| Crystal | Symmetry | Case | Method | Remark | Result |
|---|---|---|---|---|---|
| TiNbCoAl3 | Amm2 | - | DFT (PBEsol) | - | average DOS within approximately ±0.2 eV of the Fermi level 0.758 states/eV per atom; spin polarization around the Fermi energy -8.93 %; max. atomic spin moment ms 0.613 μB |
| CrB-type YGe | - | - | DFT (LDA) | - | average DOS within approximately ±0.2 eV of the Fermi level 0.491 states/eV per atom; average Fermi velocity 4.622 10⁵ m/s |
| monoclinic TiPdNi2Si4 | Pm | sheared by +3.6% between the [001] and [010] axes | DFT (PBE) | - | average DOS within approximately ±0.2 eV of the Fermi level 0.568 states/eV per atom |
| trigonal AuNiBi2 | P-3m1 | lattice parameters set to PdNiBi2 values | DFT (r2SCAN) | - | average DOS within approximately ±0.2 eV of the Fermi level 0.400 states/eV per atom; average Fermi velocity 7.259 10⁵ m/s |
| tetragonal TaCu2Al | P4mm | - | DFT (r2SCAN) | - | average DOS within approximately ±0.2 eV of the Fermi level 0.370 states/eV per atom; average Fermi velocity 6.014 10⁵ m/s |
| monoclinic RuCo5 | P2/m | +1% [010] uniaxial strain, lateral dimensions fixed | revPBE | - | average DOS within approximately ±0.2 eV of the Fermi level 1.348 states/eV per atom; spin polarization around the Fermi energy -47.58 %; max. atomic spin moment ms 1.841 μB |
| LiZnAuSn | F-43m | - | DFT (r2SCAN) | - | average DOS within approximately ±0.2 eV of the Fermi level 0.216 states/eV per atom |
| cubic TiNbCo4 | F-43m | - | revPBE | doubtful: the cell isn't fully relaxed | average DOS within approximately ±0.2 eV of the Fermi level 1.441 states/eV per atom; spin polarization around the Fermi energy -20.58 %; max. atomic spin moment ms 0.501 μB |
| MgBi | P-6m2 | +2% biaxial strain in the (0001) plane, other dimensions held | RPBE | - | average DOS within approximately ±0.2 eV of the Fermi level 0.535 states/eV per atom; average Fermi velocity 9.793 10⁵ m/s |
| rhombohedral AgTiS2 | R3m | - | DFT (PBEsol) | - | average DOS within approximately ±0.2 eV of the Fermi level 0.522 states/eV per atom; average Fermi velocity 3.626 10⁵ m/s |
| Ru3Ir5 | Amm2 | -1.2% biaxial strain in the (001) plane | DFT (PBEsol) | doubtful: the k-mesh, or the interpolation on it, may be too coarse | average DOS within approximately ±0.2 eV of the Fermi level 0.918 states/eV per atom |
| Ga2S2Se | P-3m1 | on the lattice of Al2S2Se | r2SCAN+D3(BJ)-ATM | - | average DOS within approximately ±0.2 eV of the Fermi level 0.147 states/eV per atom |
| hexagonal TiRuPb | P-62m | under 2 GPa | DFT (PBE) | - | average DOS within approximately ±0.2 eV of the Fermi level 0.663 states/eV per atom |
| trigonal Rb4CoAuC4 | P-3m1 | - | optB88-vdW | - | average DOS within approximately ±0.2 eV of the Fermi level 0.439 states/eV per atom; spin polarization around the Fermi energy -66.64 %; max. atomic spin moment ms 0.449 μB |
| rhombohedral Ru5Ir | R32 | - | rSCAN | - | average DOS within approximately ±0.2 eV of the Fermi level 0.830 states/eV per atom |
| hexagonal CoCuAl6 | P-6m2 | - | RPBE | - | average DOS within approximately ±0.2 eV of the Fermi level 0.426 states/eV per atom |
| rhombohedral ScTaC2 | R-3m | biaxially strained by +1.6% in the (0001) plane, cell otherwise fixed | DFT (PBE) | - | average DOS within approximately ±0.2 eV of the Fermi level 0.150 states/eV per atom; average Fermi velocity 5.995 10⁵ m/s; strain energy per atom 9.906 meV/atom; mean in-plane stress σ∥ (positive = tensile) 8.860 GPa |
| AlPTe4 | I222 | - | DFT (r2SCAN) | - | average DOS within approximately ±0.2 eV of the Fermi level 0.124 states/eV per atom |
| Mn2Sb2Te5 | P-3m1 | +1.5% shear strain between [1-100] and [0001] | DFT (LDA) | - | average DOS within approximately ±0.2 eV of the Fermi level 0.163 states/eV per atom; spin polarization around the Fermi energy 21.82 %; max. atomic spin moment ms 4.623 μB |
| Pb2TiNbO6 | P4/mmm | at 10 GPa | r2SCAN+rVV10 | - | average DOS within approximately ±0.2 eV of the Fermi level 0.215 states/eV per atom |
| tetragonal YMnSi | P4/nmm | - | DFT (LDA) | - | average DOS within approximately ±0.2 eV of the Fermi level 0.763 states/eV per atom; spin polarization around the Fermi energy -39.59 %; max. atomic spin moment ms 2.183 μB |
| tetragonal NiAg2Al3 | P4/mmm | biaxially strained by +1.5% in the (001) plane, cell otherwise fixed | WC | - | average DOS within approximately ±0.2 eV of the Fermi level 0.307 states/eV per atom |
| monoclinic InAlB2Sb4 | Cm | under biaxial strain of -1% in the (001) plane | TPSS | - | average DOS within approximately ±0.2 eV of the Fermi level 0.124 states/eV per atom |
| PtSSe | P21/m | - | DFT (LDA) | doubtful | average DOS within approximately ±0.2 eV of the Fermi level 0.180 states/eV per atom |